First-principles data

ordered Zr0.4Ti0.6N in R-3m, #166, (0001)-plane biaxial strain: +0.5%
functional: PET-MAD-S 1.6 (machine-learned potential)
average volume per atom: 10.6 Å³ per atom

ordered Ta0.5Nb0.5C in P4/mmm, #123
functional: DFT (PBEsol)
formation energy: -0.66 eV atom⁻¹